DFT results

CdSn₃O₄ [No. 99], lattice parameters set to MgSn₃O₄ values | rev-vdW-DF2 | average nearest-neighbor distance ⟨dNN⟩ 2.219 Å | mean distance d_avg of the 4 nearest atoms from the Cd site 2.205 Å